{"formula": "Hf5NbC4", "sg": "P-3m1, trigonal", "xc": "r2SCAN meta-GGA", "remark": "doubtful: the k-mesh, or the interpolation on it, may be too coarse", "electronic density of states near the Fermi level (within about 0.2 eV) [states/eV per atom]": 0.315}
{"formula": "RuNi2AgAl4", "sg": "P4/mmm", "xc": "revTPSS", "electronic density of states near the Fermi level (within about 0.2 eV) [states/eV per atom]": 0.458}
{"formula": "Pd5InAs", "sg": "P4/mmm, tetragonal", "case": "(001) in-plane biaxial strain of -1%", "xc": "AM05", "electronic density of states near the Fermi level (within about 0.2 eV) [states/eV per atom]": 0.176}
{"formula": "WMoN", "sg": "R3m, rhombohedral", "xc": "AM05", "electronic density of states near the Fermi level (within about 0.2 eV) [states/eV per atom]": 0.539, "Fermi-surface average of v_F [10⁵ m/s]": 4.105}
{"formula": "CoAl2B6", "sg": "R-3m, rhombohedral", "xc": "DFT (PBE)", "electronic density of states near the Fermi level (within about 0.2 eV) [states/eV per atom]": 0.345, "spin polarisation near the Fermi level [%]": -47.08, "largest single-site spin moment (m_max) [Bohr magnetons]": 1.470}
{"formula": "TaWSe2Te2", "sg": "P3m1, trigonal", "xc": "DFT (PBE)", "electronic density of states near the Fermi level (within about 0.2 eV) [states/eV per atom]": 0.504}
{"formula": "Hf2W3N5", "sg": "P-6m2, hexagonal", "xc": "rSCAN", "electronic density of states near the Fermi level (within about 0.2 eV) [states/eV per atom]": 0.402}
{"formula": "zinc phosphide", "sg": "Pn-3m, cubic", "xc": "optB88-vdW", "electronic density of states near the Fermi level (within about 0.2 eV) [states/eV per atom]": 0.131}
{"formula": "ordered W0.5Mo0.5", "sg": "R-3m, rhombohedral", "case": "under 3 GPa", "xc": "WC", "electronic density of states near the Fermi level (within about 0.2 eV) [states/eV per atom]": 0.752, "Fermi-surface average of v_F [10⁵ m/s]": 6.941}
{"formula": "titanium ditelluride", "case": "2D slab", "xc": "DFT (PBE)", "electronic density of states near the Fermi level (within about 0.2 eV) [states/eV per atom]": 0.478}
{"formula": "Au3In", "sg": "Pm-3m, cubic", "xc": "DFT (PBE)", "electronic density of states near the Fermi level (within about 0.2 eV) [states/eV per atom]": 0.319, "Fermi-surface average of v_F [10⁵ m/s]": 11.88}
{"formula": "ordered CdSe0.5Te0.5", "sg": "R-3m, rhombohedral", "xc": "DFT (PBE)", "electronic density of states near the Fermi level (within about 0.2 eV) [states/eV per atom]": 0.294, "Fermi-surface average of v_F [10⁵ m/s]": 4.292}
{"formula": "VFeIrGe", "sg": "F-43m", "case": "on the lattice of VFeCoGe", "xc": "optB86b-vdW", "electronic density of states near the Fermi level (within about 0.2 eV) [states/eV per atom]": 0.832, "Fermi-surface average of v_F [10⁵ m/s]": 2.044, "spin polarisation near the Fermi level [%]": 82.05, "largest single-site spin moment (m_max) [Bohr magnetons]": 1.316}
{"formula": "ordered RuGe0.5Si0.5", "sg": "P4/mmm, tetragonal", "case": "(110) in-plane biaxial strain of +2%", "xc": "DFT (PBEsol)", "electronic density of states near the Fermi level (within about 0.2 eV) [states/eV per atom]": 0.173, "Fermi-surface average of v_F [10⁵ m/s]": 7.480, "E(ε) − E(0) [meV per atom]": 11.10, "direction-averaged in-plane stress σ_ip (positive for tension) [GPa]": 6.586}
{"formula": "AgSn2", "sg": "P6/mmm, hexagonal", "xc": "DFT (PBE)", "electronic density of states near the Fermi level (within about 0.2 eV) [states/eV per atom]": 0.431}
{"formula": "TaNbTiN3", "sg": "Amm2", "case": "on the lattice of TaNbVN3", "xc": "WC", "electronic density of states near the Fermi level (within about 0.2 eV) [states/eV per atom]": 0.480}